First-principles data

r2SCAN+U fit to orders, Monte Carlo run on NiCoF6 in P21/c, transition: Curie finished: Curie temperature from energy mapping = 142 K
r²SCAN run on antiperovskite Ca3SbN finished: density = 3.73 g/cc, decomposition energy (negative if stable) = -130 meV/atom, cohesion energy = 4.02 eV per atom
HSE run on Mg4Ni2TiO8 in I4/mmm finished: theoretical direct band gap = 4.88 eV, density = 4.39 g/cc
r²SCAN run on thallium borohydride (TlBH4) in F-43m finished: density = 4.66 g/cc, decomposition energy (negative if stable) = 8 meV/atom, cohesion energy = 3.01 eV per atom
r2SCAN+U run on TlMnZrF7 in Cmcm finished: theoretical direct band gap = 4.59 eV
HSEsol run on Ba3GeCl2 in Pnma finished: net magnetization = 0.00 μ_B/atom
r2SCAN+rVV10 run on Ba5HTe2F7 in P1 finished: formation energy per atom = -3.28 eV per atom
GGA-PBE run on Ca2Hf5O12 in P1 finished: density = 8.01 g/cc, decomposition energy (negative if stable) = 15 meV/atom, cohesion energy = 7.24 eV per atom